Calculated properties

Task: estimate the PET-OMat-S (machine-learned potential) result for rock salt VN in Fm-3m.
Answer: ΔEf -1.0 eV/atom
When it is measured, the formation enthalpy is -217 kJ/mol (298 K).

Task: estimate the r2SCAN result for CuNiO2 in Pmmm (1 + 1 superlattice).
Answer: near-Fermi-level density of states (DOS, window half-width ≈ 0.4 eV) 0.464 states/eV per atom, GH 40.38 GPa, VRH Young's modulus 112.9 GPa, Poisson's ratio from the Hill-averaged bulk and shear moduli 0.398, longitudinal sound speed in the polycrystalline material 6.166 km/s and polycrystalline shear wave velocity 2.541 km/s

Q: What does r2SCAN+SOC give for IrRhGe2 in Pmc21 (1 + 1 superlattice)?
A: The near-Fermi-level density of states (DOS, window half-width ≈ 0.4 eV) is 0.475 states/eV per atom.

Task: estimate the HSE06 result for L10 VRh.
Answer: near-Fermi-level density of states (DOS, window half-width ≈ 0.4 eV) 0.806 states/eV per atom